Simulation summary

When a vacancy–germanium defect pair (V_Si–Ge_Si) in beta-trisilicon tetranitride (charge -1, spin 1/2, about C1 symmetry, nucleus: Ge with 4 N at 1.80 to 1.87 Å, part of the defect, 3.73 Å from the atom with the most spin) is calculated with r2SCAN on HSE06 geometries, the quadrupole coupling eQVzz/h of ⁷³Ge is -41.2 MHz and the net spin on the atom (in its Voronoi cell) is 0.000 electrons. We ran PBEsol on HSE06 geometries on a germanium vacancy (V_Ge) in quartz-type germanium(IV) oxide (charge -3, spin 1/2, about C1 symmetry, nucleus: Ge with 4 O at 1.73 to 1.77 Å, 1.77 Å from the atom with the most spin) (remark: this charge is never the stable one; another electronic state than HSE06's) and found that its quadrupole coupling eQVzz/h of ⁷³Ge is 15.5 MHz and its net spin on the atom (in its Voronoi cell) is -0.005 electrons. When a substitutional germanium impurity at the hafnium site (Ge_Hf) in hafnium zirconate [Pc, No. 7] (polar orthorhombic phase, Hf and Zr in alternate (001) planes, charge +1, spin 1/2, about C1 symmetry, nucleus: Ge with 6 O at 1.89 to 1.98 Å, part of the defect, 1.89 Å from the atom with the most spin) is calculated with r2SCAN on HSE06 geometries, the quadrupole coupling eQVzz/h of ⁷³Ge is -14.6 MHz and the net spin on the atom (in its Voronoi cell) is -0.012 electrons. We ran DD-PBE0 on HSE06 geometries on a vacancy–germanium defect pair (V_Ga–Ge_Ga) in gallium mononitride (charge -1, spin 1/2, about Cs symmetry, nucleus: Ge with 4 N at 1.79 to 1.91 Å, part of the defect, 5.12 Å from the atom with the most spin) and found that its quadrupole coupling eQVzz/h of ⁷³Ge is 38.2 MHz and its net spin on the atom (in its Voronoi cell) is 0.000 electrons. We ran r2SCAN on HSE06 geometries on a hydrogen–germanium defect pair (H_i–Ge_Al) in alpha-aluminum(III) oxide (charge -1, spin 1/2, about C3 symmetry, nucleus: Ge with 1 H at 1.48 Å and 3 O at 1.95 Å, part of the defect and with the most spin) and found that its quadrupole coupling eQVzz/h of ⁷³Ge is 121 MHz and its net spin on the atom (in its Voronoi cell) is 0.469 electrons. We ran r2SCAN on HSE06 geometries on Ge on Si's site next to interstitial H in alpha-quartz SiO2 [P3221] (charge 0, spin 1/2, about C1 symmetry, nucleus: Ge with 3 O at 1.74 to 1.80 Å, part of the defect and with the most spin) (remark: this charge is never the stable one) and found that its quadrupole coupling eQVzz/h of ⁷³Ge is -15.6 MHz and its net spin on the atom (in its Voronoi cell) is 0.527 electrons. We ran r2SCAN on HSE06 geometries on a vacancy–germanium defect pair (V_C–Ge_Si) in 4H-carborundum (4H polytype, charge -1, spin 1/2, on the hexagonal site of C and the hexagonal site of Si, about C1 symmetry, nucleus: Ge with 3 C at 1.99 to 2.02 Å, part of the defect, 2.97 Å from the atom with the most spin) and found that its quadrupole coupling eQVzz/h of ⁷³Ge is 42.4 MHz and its net spin on the atom (in its Voronoi cell) is 0.082 electrons.